We ran HSE06 on orthorhombic Sr₂CuCrO₃S (#59) (up-up-down-down spin configuration) (remark: doubtful: the k-mesh, or the interpolation on it, may be too coarse) and found that its total energy with respect to the solution started from parallel spins is -49.98 meV per Cr atom.